PET-OMAD-S (machine-learned potential) run on hafnium zirconium titanium nitride (HfZr2TiN4) in P2/m, monoclinic finished: bulk modulus = 247 GPa